Calculated properties

| Compound | Space group | Case | Method | Lattice parameter a [Å] | Unit cell dimension b [Å] | Lattice parameter c [Å] | Doped-site bond distance d_avg, averaged over the 12 nearest neighbours [Å] | Relative variation of the volume per atom [%] |
|---|---|---|---|---|---|---|---|---|
| Cu6GeZn5 | #10 | Ni substitutional on Cu (next to 4 Cu, 2 Ge and 6 Zn), 1 in 12 | r2SCAN meta-GGA | 4.316 | 5.501 | 6.557 | 2.608 | -0.822 |